Computed values

r²SCAN run on CaAu2Ga4 (Pnma) finished: mean atoms-in-molecules (AIM) basin volume for Ca = 13.4 Å³, mean atoms-in-molecules (AIM) basin volume for Au = 25.1 Å³, mean atoms-in-molecules (AIM) basin volume for Ga = 16.9 Å³
r²SCAN run on yttrium iridium silicide (YIrSi) (P4/nmm) finished: density of states at the Fermi energy including spin-orbit interaction = 0.39 per eV per atom, cohesive energy per atom with spin-orbit coupling (SOC) = 6.10 eV atom⁻¹
r²SCAN run on LaPdPt2Si2 (P-3m1) finished: shear modulus G = 51.1 GPa, tensile modulus = 137 GPa, Poisson's ratio = 0.34, theoretical density = 10.6 g/cm³, hydrostatic bulk modulus = 144 GPa, universal elastic anisotropy (AU) = 1.3
r²SCAN run on rubidium gallium fluoride (Rb₂GaF₅) (P4/mmm) finished: electron occupation of the 2p subshell per fluorine atom = 5.7, band center ε_2p − E_VBM of occupied F states = -1.13 eV